a single Ag adatom on Ir(111) under 3% of biaxial tension | transition-state theory on r2SCAN+rVV10 (remark: not checked against measurements; the program warned about an electronic state; only a scale, as the barrier is under 3 kT) | single-path hopping rate in the most favourable direction at 250 °C 9e+10 s⁻¹ | single-path hopping rate in the most favourable direction at 400 °C 1.7e+11 s⁻¹
single In atom adsorbed on Al(100) | transition-state theory on RPBE with r2SCAN+rVV10's prefactor (remark: the same calculation in r2SCAN+rVV10 missed its lab check on barriers) | single-path hopping rate in the most favourable direction at 25 °C 2.1e+08 s⁻¹ | single-path hopping rate in the most favourable direction at 100 °C 1.3e+09 s⁻¹ | single-path hopping rate in the most favourable direction at 250 °C 1e+10 s⁻¹ | single-path hopping rate in the most favourable direction at 400 °C 3.3e+10 s⁻¹